DFT results

Task: estimate the BEEF-vdW result for a (010) slab of Co-Pt-Ni compound Co<sub>2</sub>Pt<sub>6</sub>Ni (Fmmm) (t<sub>film</sub> = 11.2 Å).
Answer: D(E) averaged from about 0.2 eV below to about 0.2 eV above E<sub>F</sub> 1.048 states/eV per atom, spin polarization near the Fermi level -55.20 % and maximum spin magnetic moment on a single atom 2.032 μB

Q: What does DFT-PBEsol give for Ag4CuZn5 (P4/mmm) (remark: without LO-TO splitting)?
A: The highest-frequency Γ mode without LO–TO splitting is 188 cm^-1.

Q: What does HSE12+SOC give for a (010) film of La3Au2As4 (about 8 Å thick (on the ordered crystal's own axes), with Bi for the outermost As)?
A: The work function is 4.18 eV.

Task: estimate the DFT (LDA) result for a (100) slab of PtSi (platinum silicide) (around 8 Å in thickness).
Answer: work function 5.18 eV

Task: estimate the BEEF-vdW result for neutral antisite silicon on the germanium sublattice (Si<sub>Ge</sub>) in GeSi<sub>5</sub> (P2/c) (Ge-rich environment, 48 atoms per supercell) (remark: doubtful: it includes the strain energy of another functional's geometry).
Answer: E<sub>form</sub> -0.13 eV

Q: What does MACE-MPA-0 (machine-learned potential) give for a (010) slab of SnGe<sub>4</sub>Si (Cm) (H-terminated 6.1 Å slab)?
A: The E<sub>surf</sub> with the bulk solid and H<sub>2</sub> molecules as reference states is 0.297 J/m^2.

Q: What does hybrid DFT (HSE06) give for niobium substituting for zirconium (Nb<sub>Zr</sub>) in Zr-Ti-In compound Zr<sub>2</sub>TiIn (P4/mmm) (on 1 of 16 sublattice sites)?
A: The substitution energy is 0.38 eV.

Task: estimate the PET-OMat-S (machine-learned potential) result for the Ti-Rh-Ni-Pd compound Ti<sub>6</sub>Rh<sub>8</sub>NiPd (I4/mmm).
Answer: heat of formation -0.65 eV/atom